{"formula": "glassy Sr0.51Si0.49O1.01N0.32", "xc": "HSE06 hybrid DFT", "remark": "a learned potential made the glass", "calculated electronic band gap taking tail states into account [eV]": 3.933}
{"formula": "glassy Se48Ge33Si19", "xc": "a learned potential", "dens. [g/cm3]": 3.997, "atomic number density ρ_0 [atoms/nm³]": 35.809, "mean number of nearest neighbours per atom": 3.036}
{"formula": "amorphous Ta53La29Pb18 oxide", "xc": "r2SCAN+rVV10", "remark": "a learned potential made the glass", "dens. [g/cm3]": 7.556, "Young modulus [GPa]": 72.411, "mean cation coordination number": 6.137, "mean bond distance [Å]": 2.238, "formation energy per atom [eV per atom]": -3.093}
{"formula": "melt-quenched amorphous Zr79Nb21", "xc": "r2SCAN meta-GGA", "remark": "a learned potential made the glass; some cells are partly ordered", "mass density ρ_m [g/cm3]": 6.83}
{"formula": "glassy HfO2-Al2O3-La2O3-ZrO2 (19.9 mol% Al2O3, 17.8 mol% ZrO2 and 17.1 mol% La2O3, balance HfO2)", "xc": "r2SCAN+rVV10", "remark": "a learned potential made the glass; this method failed its lab check; its conductivities tend to be low", "diffuson thermal conductivity (Allen-Feldman) at 300 K [W/m·K]": 0.778, "coefficient of thermal diffusivity at 300 K [mm²/s]": 0.335}
{"formula": "glassy Al0.4O0.6", "case": "native O interstitial (O_{i}), mean over sites, Fermi level at the valence band's top, against O2 molecules", "xc": "HSE06 hybrid DFT", "remark": "this method failed its lab check; a learned potential made the glass", "formation energy in charge state +1 [eV]": 0.32, "formation energy in charge state 0 [eV]": 1.01, "formation energy in charge state -1 [eV]": 3.20, "formation energy in charge state -2 [eV]": 4.94}
{"formula": "glassy In2O3-HfO2-SiO2-GeO2 (33.3 mol% In2O3, 22.7 mol% SiO2 and 8 mol% GeO2, balance HfO2)", "xc": "r2SCAN+rVV10", "remark": "a learned potential made the glass", "mass density ρ_m [g/cm3]": 6.70}
{"formula": "melt-quenched amorphous Zr72Si28", "xc": "r2SCAN meta-GGA", "remark": "a learned potential made the glass", "dens. [g/cm3]": 5.958, "mean number of nearest neighbours": 11.963, "mean bond distance [Å]": 3.088, "formation energy per atom [eV per atom]": -0.465}